Calculations on an In atom (neighbours O at 2.09, 2.16 and 2.17 Å; nearest metal Zn at 3.15 Å; 2.15 Å from the defect) with the most spin in its sphere at an O vacancy holding one H (charge 0; as H on metal; the missing O was bonded to 2 Ga and 1 Zn; nearest metals Zn at 2.1 Å, In at 2.1 Å, In at 2.5 Å, Ga at 3.2 Å and Ga at 3.6 Å) in amorphous In-Ga-Zn oxide (In:Ga:Zn = 2:3:1) with r2SCAN (remark: not checked against measurements; a learned potential made the glass; this method's Ga and In couplings were 30 to 70% too small in two measured radicals; the isotropic part lacks core polarization; this form is never the stable one in HSE06) yield a ¹¹⁵In isotropic hyperfine coupling constant of 5739 MHz, a smallest-magnitude principal value of the ¹¹⁵In hyperfine tensor of 5656 MHz, a second-strongest principal hyperfine coupling to the indium-115 nucleus of 5663 MHz and a largest-magnitude eigenvalue of the In-115 hyperfine matrix of 5899 MHz. With HSE06 on r2SCAN geometries, we obtain for an In atom (neighbours O at 2.17, 2.23, 2.23, 2.25, 2.28 and 2.31 Å; nearest metal Zn at 2.89 Å; 4.71 Å from the defect) at an O vacancy (charge +1; the missing O was bonded to 1 In and 3 Zn; nearest metals In at 1.9 Å, Zn at 2.2 Å, Zn at 2.5 Å, Zn at 2.5 Å and In at 3.3 Å) in amorphous In-Zn mixed oxide with a molar In-to-Zn ratio of 1:3 (remark: not checked against measurements; a learned potential made the glass; it may ionize in a larger cell; this method's Ga and In couplings were 30 to 70% too small in two measured radicals; the isotropic part lacks core polarization; this form is never the stable one in HSE06) a ¹¹⁵In isotropic hyperfine coupling constant of 263 MHz, a smallest-magnitude principal value of the ¹¹⁵In hyperfine tensor of 261 MHz, a second-strongest principal hyperfine coupling to the indium-115 nucleus of 262 MHz and a largest-magnitude eigenvalue of the In-115 hyperfine matrix of 265 MHz. With LAK on r2SCAN geometries, we obtain for an In atom (neighbours O at 2.01, 2.08, 2.19, 2.22 and 2.40 Å; nearest metal In at 3.11 Å; 6.75 Å from the defect) at an O vacancy (charge +1; the missing O was bonded to 2 In and 2 Zn; nearest metals In at 1.7 Å, In at 2.1 Å, Zn at 2.4 Å, Zn at 2.7 Å and Zn at 2.9 Å) in amorphous In-Ga-Zn oxide (In:Ga:Zn = 5:1:6) (remark: not checked against measurements; a learned potential made the glass; it may ionize in a larger cell; the isotropic part lacks core polarization; this form is never the stable one in HSE06) a ¹¹⁵In isotropic hyperfine coupling constant of 33.9 MHz, a smallest-magnitude principal value of the ¹¹⁵In hyperfine tensor of 33.4 MHz, a second-strongest principal hyperfine coupling to the indium-115 nucleus of 33.6 MHz and a largest-magnitude eigenvalue of the In-115 hyperfine matrix of 34.7 MHz. Calculations on an In atom (neighbours O at 2.09, 2.10, 2.13 and 2.18 Å; nearest metal In at 3.04 Å; 2.18 Å from the defect) at an O vacancy (charge +1; the missing O was bonded to 4 In; nearest metals In at 2.2 Å, In at 2.3 Å, In at 2.5 Å, In at 2.5 Å and Ga at 3.5 Å) in low-density amorphous InGaZnO4 (5.53 g/cm³) with HSE06 on r2SCAN geometries (remark: not checked against measurements; a learned potential made the glass; this method's Ga and In couplings were 30 to 70% too small in two measured radicals; the isotropic part lacks core polarization; this form is never the stable one in HSE06) yield a ¹¹⁵In isotropic hyperfine coupling constant of 1895 MHz, a smallest-magnitude principal value of the ¹¹⁵In hyperfine tensor of 1849 MHz, a second-strongest principal hyperfine coupling to the indium-115 nucleus of 1855 MHz and a largest-magnitude eigenvalue of the In-115 hyperfine matrix of 1980 MHz. With LAK on r2SCAN geometries, we obtain for an In atom (neighbours O at 2.13, 2.13, 2.14 and 2.24 Å; nearest metal Zn at 2.81 Å; 2.28 Å from the defect) with the most spin in its sphere at an O vacancy holding one H (charge 0; as H on metal; the missing O was bonded to 2 In and 1 Zn; nearest metals In at 2.3 Å, Zn at 2.5 Å, Zn at 2.6 Å, In at 2.7 Å and In at 2.8 Å) in amorphous In-Zn oxide (In:Zn = 1:5) (remark: not checked against measurements; a learned potential made the glass; the structure isn't a minimum in HSE06; the isotropic part lacks core polarization; this form is never the stable one in HSE06) a ¹¹⁵In isotropic hyperfine coupling constant of 2420 MHz, a smallest-magnitude principal value of the ¹¹⁵In hyperfine tensor of 2319 MHz, a second-strongest principal hyperfine coupling to the indium-115 nucleus of 2322 MHz and a largest-magnitude eigenvalue of the In-115 hyperfine matrix of 2618 MHz. Calculations on an In atom (neighbours O at 2.12, 2.13, 2.15, 2.16 and 2.22 Å; nearest metal Ga at 3.15 Å; 4.81 Å from the defect) at an O vacancy (charge +1; the missing O was bonded to 2 Ga; nearest metals Ga at 1.7 Å, Ga at 1.9 Å, Ga at 2.6 Å, In at 3.3 Å and In at 3.6 Å) in amorphous In-Ga mixed oxide with a molar In-to-Ga ratio of 1:2 with r2SCAN (remark: not checked against measurements; a learned potential made the glass; this method's Ga and In couplings were 30 to 70% too small in two measured radicals; the isotropic part lacks core polarization; this form is never the stable one in HSE06) yield a ¹¹⁵In isotropic hyperfine coupling constant of 128 MHz, a smallest-magnitude principal value of the ¹¹⁵In hyperfine tensor of 121 MHz, a second-strongest principal hyperfine coupling to the indium-115 nucleus of 122 MHz and a largest-magnitude eigenvalue of the In-115 hyperfine matrix of 141 MHz. With r2SCAN, we obtain for an In atom (neighbours O at 2.08, 2.10, 2.17, 2.17 and 2.25 Å; nearest metal In at 2.98 Å; 2.09 Å from the defect) at an O vacancy (charge +1; the missing O was bonded to 2 In and 1 Ga; nearest metals In at 1.9 Å, In at 2.1 Å, Ga at 2.3 Å, In at 3.3 Å and In at 3.7 Å) in amorphous In-Ga-Zn oxide (In:Ga:Zn = 3:1:2) (remark: not checked against measurements; a learned potential made the glass; it may ionize in a larger cell; this method's Ga and In couplings were 30 to 70% too small in two measured radicals; the isotropic part lacks core polarization; this form is never the stable one in HSE06) a ¹¹⁵In isotropic hyperfine coupling constant of 962 MHz, a smallest-magnitude principal value of the ¹¹⁵In hyperfine tensor of 914 MHz, a second-strongest principal hyperfine coupling to the indium-115 nucleus of 918 MHz and a largest-magnitude eigenvalue of the In-115 hyperfine matrix of 1054 MHz. Calculations on an In atom (neighbours O at 2.09, 2.12, 2.13, 2.21, 2.23 and 2.46 Å; nearest metal Zn at 2.88 Å; 5.36 Å from the defect) at an O vacancy holding one H (charge 0; as H on metal; the missing O was bonded to 2 In and 1 Ga; nearest metals Ga at 1.6 Å, In at 1.8 Å, In at 3.2 Å, Ga at 3.2 Å and Zn at 3.5 Å) in a-InGaZnO (In:Ga:Zn = 2:1:2) with r2SCAN (remark: not checked against measurements; a learned potential made the glass; this method's Ga and In couplings were 30 to 70% too small in two measured radicals; the isotropic part lacks core polarization; this form is never the stable one in HSE06) yield a ¹¹⁵In isotropic hyperfine coupling constant of 68.8 MHz, a smallest-magnitude principal value of the ¹¹⁵In hyperfine tensor of 67.4 MHz, a second-strongest principal hyperfine coupling to the indium-115 nucleus of 67.5 MHz and a largest-magnitude eigenvalue of the In-115 hyperfine matrix of 71.7 MHz. With r2SCAN, we obtain for an In atom (neighbours O at 2.05, 2.06, 2.07 and 2.08 Å; nearest metal Ga at 3.31 Å; 4.29 Å from the defect) at an O vacancy (charge +1; the missing O was bonded to 3 In; nearest metals In at 2.1 Å, In at 2.4 Å, In at 3.2 Å, In at 3.3 Å and Ga at 3.5 Å) in a-InGaZnO (In:Ga:Zn = 3:2:1) (remark: not checked against measurements; a learned potential made the glass; it may ionize in a larger cell; this method's Ga and In couplings were 30 to 70% too small in two measured radicals; the isotropic part lacks core polarization; this form is never the stable one in HSE06) a ¹¹⁵In isotropic hyperfine coupling constant of 330 MHz, a smallest-magnitude principal value of the ¹¹⁵In hyperfine tensor of 328 MHz, a second-strongest principal hyperfine coupling to the indium-115 nucleus of 328 MHz and a largest-magnitude eigenvalue of the In-115 hyperfine matrix of 335 MHz. With HSE06 on r2SCAN geometries, we obtain for an In atom (neighbours O at 2.10, 2.14, 2.16, 2.20 and 2.21 Å; nearest metal Zn at 2.92 Å; 6.45 Å from the defect) at an O vacancy holding two H (charge +1; as two H on metals; the missing O was bonded to 2 In and 2 Zn; nearest metals Zn at 2.1 Å, In at 2.3 Å, In at 2.5 Å, In at 3.0 Å and Zn at 3.3 Å) in amorphous In-Zn oxide (In:Zn = 2:1) (remark: a learned potential made the glass; the structure isn't a minimum in HSE06; this method's Ga and In couplings were 30 to 70% too small in two measured radicals; the isotropic part lacks core polarization; this form is never the stable one in HSE06) a ¹¹⁵In isotropic hyperfine coupling constant of -23.7 MHz, a smallest-magnitude principal value of the ¹¹⁵In hyperfine tensor of -23.2 MHz, a second-strongest principal hyperfine coupling to the indium-115 nucleus of -23.7 MHz and a largest-magnitude eigenvalue of the In-115 hyperfine matrix of -24.1 MHz. With LAK on r2SCAN geometries, we obtain for an In atom (neighbours O at 2.01, 2.07, 2.09 and 2.10 Å; nearest metal Ga at 3.23 Å; 4.42 Å from the defect) at an O vacancy (charge +1; the missing O was bonded to 3 In and 1 Ga; nearest metals Ga at 1.7 Å, In at 1.9 Å, In at 2.4 Å, In at 3.2 Å and Ga at 3.4 Å) in amorphous In-Ga mixed oxide with a molar In-to-Ga ratio of 3:1 (remark: not checked against measurements; a learned potential made the glass; it may ionize in a larger cell; the isotropic part lacks core polarization; this form is never the stable one in HSE06) a ¹¹⁵In isotropic hyperfine coupling constant of 157 MHz, a smallest-magnitude principal value of the ¹¹⁵In hyperfine tensor of 152 MHz, a second-strongest principal hyperfine coupling to the indium-115 nucleus of 153 MHz and a largest-magnitude eigenvalue of the In-115 hyperfine matrix of 168 MHz. With LAK on r2SCAN geometries, we obtain for an In atom (neighbours O at 2.07, 2.12, 2.17 and 2.17 Å; nearest metal Zn at 3.09 Å; 1.96 Å from the defect) at an O vacancy (charge +1; the missing O was bonded to 4 In; nearest metals In at 1.9 Å, In at 2.0 Å, In at 2.5 Å, Zn at 2.9 Å and In at 3.0 Å) in amorphous In-Zn mixed oxide with a molar In-to-Zn ratio of 1:2 (remark: not checked against measurements; a learned potential made the glass; it may ionize in a larger cell; the isotropic part lacks core polarization; this form is never the stable one in HSE06) a ¹¹⁵In isotropic hyperfine coupling constant of 656 MHz, a smallest-magnitude principal value of the ¹¹⁵In hyperfine tensor of 624 MHz, a second-strongest principal hyperfine coupling to the indium-115 nucleus of 629 MHz and a largest-magnitude eigenvalue of the In-115 hyperfine matrix of 714 MHz.